amorphous InGaZnO4 with 6.9 OH per nm², C atom (bonded to 2 H, N and C; C-N 1.50 Å, C-C 1.52 Å; one of 2 alike) of intact adsorbed SiH2(NEt2)2, coverage 0.43 per nm² | PBEsol ΔSCF on r²SCAN+rVV10 geometries (remark: not checked against measurements; one small patch, and a learned potential made the glass; the surface is metastable, as it has a lower form; at best metastable, as a reacted form is lower; a bond of the surface opens) | core-level C 1s binding-energy shift (relative to C bonded to 2 H, N and C in gaseous SiH2(NEt2)2) -0.88 eV
monoclinic HfO₂ (space group P2₁/c), barium–barium defect pair (Ba_Hf–Ba_Hf), charge -1, spin 1/2, about C1 symmetry, nucleus: Hf with 7 O at 2.03 to 2.23 Å, 6.57 Å from the atom with the most spin | DD-PBE0 on HSE06 geometries (remark: this charge is never the stable one; the isotropic part lacks core polarization) | isotropic ¹⁷⁷Hf hyperfine coupling a 3.06 MHz | axial ¹⁷⁷Hf hyperfine coupling b (A∥ = a + 2b) 0.23 MHz
O vacancy near the SiO₂/4H-SiC(11-20) interface, 0.0 Å into the amorphous SiO2 from interface 1, total charge +1, reaction: Si-H-Si → Si-Si + H on a nearby anion | HSE06 (remark: one path at one site in one model; not checked against measurements) | forward barrier 1.76 eV | reverse barrier 1.83 eV | reaction energy (final less initial state) -0.07 eV
wurtzite ZnO (space group P63mc), Ag on Zn's site next to interstitial H, charge +1, spin 1/2, about Cs symmetry | DD-PBE0 on HSE06 geometries (remark: sensitive to the k-mesh) | net spin on all the Ag atoms 0.39 electrons | net spin on all the H atoms -0.01 electrons | net spin on all the O atoms 0.60 electrons | net spin on all the Zn atoms 0.02 electrons
amorphous 1:1:2 indium-gallium-zinc oxide, O atom (neighbours Zn at 1.96 Å (which has 4 O), Zn at 1.98 Å (4 O), Zn at 2.01 Å (4 O), In at 2.20 Å (6 O); 2.57 Å from the defect) at an O vacancy (charge 0; the missing O was bonded to 1 Ga and 3 Zn; nearest metals Ga at 1.4 Å, Zn at 1.7 Å, Zn at 2.0 Å, Zn at 2.2 Å and In at 2.9 Å) | r²SCAN with a full core hole (remark: such values missed their lab check; a learned potential made the glass) | shift of the onset of the O K-edge absorption (relative to the same atom without the defect) -0.04 eV | shift of the centroid of the O K-edge absorption (relative to the same atom without the defect) 0.05 eV
OH/H-terminated Si(100)-(2×1) (one of each per dimer, all OH on the same side of the dimer row), Sn atom (bonded to 4 Cl, and to O of the surface) of intact adsorbed SnCl4, coverage 0.85 per nm² | PBEsol ΔSCF on r²SCAN+rVV10 geometries (remark: not checked against measurements; the surface is metastable, as it has a lower form; at best metastable, as a reacted form is lower; less sure, as electrons probably drifted into a level that the hole pulls down) | core-level Sn 3d5/2 binding-energy shift (relative to Sn bonded to 4 Cl in gaseous SnCl4) -3.12 eV
Si_2O≡Si dangling bond near the Si(001)/Al₂O₃ interface, 0.6 Å into the Si from interface 2, the lower (001) face of Si against Al2O3, total charge 0, reaction: Si• + HCl → Si-Cl + H | RPBE (remark: one path at one site in one model; the released atom ends up bonded, not free; an end point may not be fully relaxed; the path dips below its start; not checked against measurements) | energy of the initial state relative to the neutral dangling bond alone and HCl in the gas 1.30 eV
SiF₂N(CH₃)₂ adspecies on the Si termination of Mo₅Si₃(110) | r²SCAN+rVV10//rev-vdW-DF2 (remark: the same calculation in rev-vdW-DF2 missed its lab check) | formation energy (against CH4(g), NH3(g), SiH4(g), HF(g) and H2(g)) -2.54 eV